Computed values

According to r2SCAN, the (11-20) CuSiP surface in R3m has an ionization energy of 5.5 eV. According to r²SCAN+rVV10, the (1 0 0) TlAgTe surface in Pnma has an ionization energy of 4.4 eV. According to r²SCAN+rVV10, the (0 0 1) LiBi3S5 surface in C2/m has an ionization energy of 5.0 eV. At the r2SCAN level, the (0 1 0) Cs2Rb8Cr11Te16 surface in Cm shows an ionization energy of 3.0 eV. According to r2SCAN, the (120) surface of GeSi4C5 in I-4 has an ionization energy of 5.5 eV. According to r2SCAN, the (10-10) LuCuO2 surface in P6_3/mmc has an ionization energy of 4.7 eV. At the r2SCAN level, the (2 1 3) trirutile-type Bi2MgO6 surface shows an ionization energy of 6.3 eV. According to r2SCAN, the (110) surface of orthorhombic ZnGeN2 in Pna21 has an ionization energy of 5.1 eV. At the r²SCAN+rVV10 level, the (0 1 0) KFeAlH6 surface in C2/m (spin-unpolarized) shows an ionization energy of 4.6 eV. At the r2SCAN level, the (1 0 0) AgGaSiS4 surface in I-4 shows an ionization energy of 6.5 eV. According to r²SCAN+rVV10, the (0001) SiAsSe3 surface in R-3 has an ionization energy of 5.7 eV. According to r2SCAN, the (110) surface of half-Heusler TaCoSn in F-43m (no spin) has an ionization energy of 4.6 eV. According to r²SCAN+rVV10, the (1 1 6) Zn2GeP2Te surface in I-4m2 has an ionization energy of 5.4 eV. Experiment gives SnS2 (P-3m1) an ionisation energy of 6.54 eV. At the r²SCAN+rVV10 level, the (1 1 1) SnS2 surface in Fd-3m shows an ionization energy of 6.0 eV. At the r2SCAN level, the (1 0 1) face of (SF3)(BF4) in Pnma shows an ionization energy of 8.9 eV. According to r²SCAN+U, the (10-10) WO3 surface in P6_3/m has an ionization energy of 8.9 eV.